Calculated properties

Crystal & Space group & System & Theory & Remark & Density of states within about 0.4 eV of the Fermi energy [states/eV per atom] \\
\hline
trigonal Ta2Hf3S6Se4 & P3m1 & Bi at the Se position (Bi(Se)) (site 4 of 4), 1 in 12 & PBE+D3(BJ) & - & 0.370 \\
HfZr2TiN4 & P2/m & - & WC & - & 0.371 \\
rhombohedral Nb2CN & R-3m & neutral C vacancy (V(C)), 28-atom cell & PBEsol & - & 0.370 \\
cubic Al7Pt3 & Im-3m & Ge at the Al position (Ge(Al)) (4-fold site), 7.14% Ge & PBEsol & doubtful & 0.229 \\
monoclinic Al4ZrBaSi2Ge2 & P2/m & - & r²SCAN & doubtful: the k-mesh, or the interpolation on it, may be too coarse & 0.354 \\
cubic Co7Zr4Si6 & Im-3m & neutral Zr vacancy (V(Zr)), 34-atom cell & PBEsol & - & 0.499 \\
CuZr2Sb3 & P-4m2 & - & PBEsol & - & 0.570 \\
triclinic Sn3PtP2 & P1 & - & PBE & - & 0.174 \\